- Pt7 Ti1 (C2/m), Sc atom occupying a Ti lattice site, site fraction 1/4: r²SCAN mean density of states in a window of roughly ±0.4 eV centred on E$_{F}$ 0.785 states/eV per atom
- La1 Pd2 Y1 (P4/mmm): r²SCAN mean density of states in a window of roughly ±0.4 eV centred on E$_{F}$ 0.732 states/eV per atom
- Yb5Cu2Cd (I4/mcm): PBEsol (remark: doubtful: the average over energy may be far from the value at the Fermi level itself, and can even change the other way) mean density of states in a window of roughly ±0.4 eV centred on E$_{F}$ 6.043 states/eV per atom
- Ca1 Mg6 Y1 (P$\bar{6}$m2): HSE03 mean density of states in a window of roughly ±0.4 eV centred on E$_{F}$ 0.604 states/eV per atom
- Ga1 Hf4 N2 Sn1 (P$\bar{6}$m2), Nb atom occupying a Hf lattice site (site 2 of 2), site fraction 1/16: r2SCAN+SOC mean density of states in a window of roughly ±0.4 eV centred on E$_{F}$ 0.356 states/eV per atom
- LaRhSi (P213), Sn substituting for Si, 1 in 8: HSE06 mean density of states in a window of roughly ±0.4 eV centred on E$_{F}$ 0.317 states/eV per atom
- Hf2ZrIn4 (P4/mbm): PBEsol mean density of states in a window of roughly ±0.4 eV centred on E$_{F}$ 0.692 states/eV per atom, formation energy referenced to the P4/mbm phases of Hf$_{3}$In$_{4}$ and Zr$_{3}$In$_{4}$ 14.41 meV/atom
- Ge1 Sc2 Te4 (R3m), P atom occupying a Te lattice site (site 1 of 4), P doping level: 25%: LDA mean density of states in a window of roughly ±0.4 eV centred on E$_{F}$ 0.288 states/eV per atom
- ScNi9In2 (R-3m): PBEsol mean density of states in a window of roughly ±0.4 eV centred on E$_{F}$ 1.125 states/eV per atom, spin polarization near the Fermi level -20.09 %, maximum atom-resolved spin moment 0.297 μ_B
- Fe3Te8 (R-3), Cr substituting for Fe, 1 in 9: r²SCAN mean density of states in a window of roughly ±0.4 eV centred on E$_{F}$ 0.402 states/eV per atom, spin polarization near the Fermi level 3.44 %, total spin moment per cell 13.98 μ_B, maximum atom-resolved spin moment 3.272 μ_B
- ZrTi4S10 (P-3m1): rVV10 (remark: doubtful: the average over energy may be far from the value at the Fermi level itself, and can even change the other way) mean density of states in a window of roughly ±0.4 eV centred on E$_{F}$ 0.252 states/eV per atom
- AuCu (Pm-3m): r²SCAN mean density of states in a window of roughly ±0.4 eV centred on E$_{F}$ 0.265 states/eV per atom
- C2 In3 La9 (P$\bar{3}$m1), neutral C vacancy defect, 28-site supercell: r2SCAN+SOC mean density of states in a window of roughly ±0.4 eV centred on E$_{F}$ 0.879 states/eV per atom
- C1 Ru3 Zr1 (Pm$\bar{3}$m): HSE12s mean density of states in a window of roughly ±0.4 eV centred on E$_{F}$ 0.208 states/eV per atom
- Cu5SnAs (P4/mmm), Pb substituting for As, 1 in 4: HSE06 (remark: doubtful) mean density of states in a window of roughly ±0.4 eV centred on E$_{F}$ 0.237 states/eV per atom
- CaNi2SiAs (I4mm), Ga substituting for As, 1 in 5: HSE06 mean density of states in a window of roughly ±0.4 eV centred on E$_{F}$ 0.382 states/eV per atom
- Ba1 La1 O6 Ti2 (P4/mmm), neutral Ti vacancy defect, 30-site supercell: r²SCAN mean density of states in a window of roughly ±0.4 eV centred on E$_{F}$ 0.430 states/eV per atom
- Mo7 N8 Ru1 (P3m1), C atom occupying a N lattice site (site 4 of 4), site fraction 1/16: HISS mean density of states in a window of roughly ±0.4 eV centred on E$_{F}$ 0.267 states/eV per atom
- Ag10 Cu1 Pd7 (Cm), intermediate pair: optB88-vdW mean density of states in a window of roughly ±0.4 eV centred on E$_{F}$ 0.368 states/eV per atom
- MgZn2Al2 (I4/mmm): AM05 mean density of states in a window of roughly ±0.4 eV centred on E$_{F}$ 0.318 states/eV per atom
- Al9 Mo2 Ni1 (P1), neutral Al vacancy defect (site 1 of 5), 36-site supercell: r2SCAN+rVV10 mean density of states in a window of roughly ±0.4 eV centred on E$_{F}$ 0.462 states/eV per atom
- Al2 Cu1 Se4 (I$\bar{4}$2m), As atom occupying a Se lattice site, site fraction 1/20: N12 mean density of states in a window of roughly ±0.4 eV centred on E$_{F}$ 0.452 states/eV per atom
- As2 Ta9 Te16 (P1), short dopant–dopant distance: r2SCAN+rVV10+SOC mean density of states in a window of roughly ±0.4 eV centred on E$_{F}$ 0.392 states/eV per atom
- Ag1 Au2 Pd3 Sn6 (C2/m): r²SCAN mean density of states in a window of roughly ±0.4 eV centred on E$_{F}$ 0.329 states/eV per atom